{"compound": "Hf5Fe4Al", "space_group": "P4/mmm", "method": "PBEsol", "lowest optical phonon at the zone centre (negative if imaginary) [cm⁻¹]": 44.24}
{"compound": "Sc2NiAl4Ge2", "space_group": "I4/mmm", "method": "PBEsol", "lowest optical phonon at the zone centre (negative if imaginary) [cm⁻¹]": 86.70}
{"compound": "Rh₂ZnIn₅", "space_group": "P4₂/m", "method": "PET-OMAD-S (machine-learned potential)", "lowest optical phonon at the zone centre (negative if imaginary) [cm⁻¹]": 42.15}
{"compound": "Mg₃PtPd₂Ga₃", "space_group": "P6̄2m", "method": "PBEsol", "lowest optical phonon at the zone centre (negative if imaginary) [cm⁻¹]": 81.15}
{"compound": "Ta₂MoPd", "space_group": "P4/mmm", "method": "PET-OMat-S (machine-learned potential)", "lowest optical phonon at the zone centre (negative if imaginary) [cm⁻¹]": 92.98}
{"compound": "SrSbO2Cl", "space_group": "Cmcm", "method": "PBEsol", "lowest optical phonon at the zone centre (negative if imaginary) [cm⁻¹]": 103.7, "mean electronic relative permittivity": 4.237, "long-wavelength refractive index (mean over directions)": 2.058}
{"compound": "CaY8", "space_group": "I4/mmm", "method": "PET-MAD-S 1.6 (machine-learned potential)", "lowest optical phonon at the zone centre (negative if imaginary) [cm⁻¹]": 93.24}
{"compound": "Mg₂La₃Ag", "space_group": "P4/mmm", "method": "PET-OMAD-S (machine-learned potential)", "lowest optical phonon at the zone centre (negative if imaginary) [cm⁻¹]": 53.61}
{"compound": "KNaPdS2", "space_group": "Cmc21", "method": "PET-OMat-S (machine-learned potential)", "lowest optical phonon at the zone centre (negative if imaginary) [cm⁻¹]": 48.28}
{"compound": "AgCu7", "space_group": "I4/mmm", "method": "MACE-MPA-0 (machine-learned potential)", "lowest optical phonon at the zone centre (negative if imaginary) [cm⁻¹]": 99.25}
{"compound": "CsBaIrH6", "space_group": "F-43m", "method": "MACE-MPA-0 (machine-learned potential)", "lowest optical phonon at the zone centre (negative if imaginary) [cm⁻¹]": 60.05}
{"compound": "CaZnAsH", "space_group": "R3̄m", "method": "PET-OMat-S (machine-learned potential)", "lowest optical phonon at the zone centre (negative if imaginary) [cm⁻¹]": 72.06}
{"compound": "Ca₂Ag₃In₂", "space_group": "C2/m", "method": "PET-OMAD-S (machine-learned potential)", "lowest optical phonon at the zone centre (negative if imaginary) [cm⁻¹]": 48.49}
{"compound": "BaMg₂Zn₂Ge₂", "space_group": "R3̄m", "method": "PBEsol", "lowest optical phonon at the zone centre (negative if imaginary) [cm⁻¹]": 71.53}
{"compound": "Pd2AgSn2", "space_group": "P-3m1", "method": "PBEsol", "lowest optical phonon at the zone centre (negative if imaginary) [cm⁻¹]": 82.60}
{"compound": "CoMoAs₂", "space_group": "P6₃/mmc", "method": "PBEsol", "lowest optical phonon at the zone centre (negative if imaginary) [cm⁻¹]": 112.2}